Computed values

compound	space group	theory	remark	result
trigonal Li$_{2}$GeF$_{6}$	P$\bar{3}$1m	HSE06 hybrid DFT	-	computed minimum direct band gap 8.98 eV
tetragonal BiCoO$_{3}$	P4mm	r2SCAN meta-GGA	-	computed minimum direct band gap 1.68 eV
hexagonal KInCl$_{3}$F	P$\bar{6}$c2	HSE06 hybrid DFT	-	computed minimum direct band gap 5.40 eV
LiNbO3-type ZnGeO3	R3c	HSE06 hybrid DFT	-	computed minimum direct band gap 3.72 eV; density 6.53 g/cm^3; decomposition energy (negative if stable) 110 meV/atom
monoclinic KSeO$_{2}$F	P2$_{1}$/m	HSE06 hybrid DFT	-	computed minimum direct band gap 5.22 eV; density 2.89 g/cm^3; decomposition energy (negative if stable) -42 meV/atom
trigonal KAu$_{3}$S$_{2}$	P$\bar{3}$m1	HSE06 hybrid DFT	-	computed minimum direct band gap 3.08 eV; density 6.50 g/cm^3; decomposition energy (negative if stable) -6 meV/atom
tetragonal PtB$_{2}$S$_{4}$	I4/m	HSE06 hybrid DFT	-	computed minimum direct band gap 3.24 eV
monoclinic Cd(SeCN)$_{2}$	P2$_{1}$/c	HSE06 hybrid DFT	-	computed minimum direct band gap 3.75 eV
tetragonal Tl$_{4}$SnS$_{3}$	I4cm	r2SCAN+rVV10	-	computed minimum direct band gap 0.93 eV
rhombohedral MgAl$_{2}$As$_{2}$	R$\bar{3}$m	HSE06 hybrid DFT	-	computed minimum direct band gap 2.00 eV; density 3.54 g/cm^3
tetragonal K$_{2}$MgBr$_{2}$Cl$_{2}$	I4/mmm	HSE06 hybrid DFT	-	computed minimum direct band gap 5.82 eV
rhombohedral PbZr(BO$_{3}$)$_{2}$	R$\bar{3}$	HSE06 hybrid DFT	-	computed minimum direct band gap 5.56 eV
rhombohedral InAl$_{3}$(BO$_{3}$)$_{4}$	R32	HSE06 hybrid DFT	-	computed minimum direct band gap 4.96 eV
cubic NbRuAs	F$\bar{4}$3m	HSE06 hybrid DFT	-	computed minimum direct band gap 2.46 eV
tetragonal Nd$_{2}$Ti$_{2}$O$_{5}$S$_{2}$	I4/mmm	r2SCAN meta-GGA	4f levels left out	computed minimum direct band gap 1.20 eV
hexagonal NaBaP	P6$_{3}$/mmc	HSE06 hybrid DFT	-	computed minimum direct band gap 1.50 eV